Calculated properties

We ran PBE+D3(BJ) on hexagonal TaSnS2Se2 in P-6m2 and found that its energy of formation is -0.5 eV/atom.
When orthorhombic SiSe2 (+0.75% biaxial strain in the (001) plane) is calculated with PBEsol+D3 (remark: doubtful: it relaxed to a cell whose proportions differ from the given one's by over 8%), the lowest optical phonon at the zone centre (negative if imaginary) is 59.33 cm⁻¹.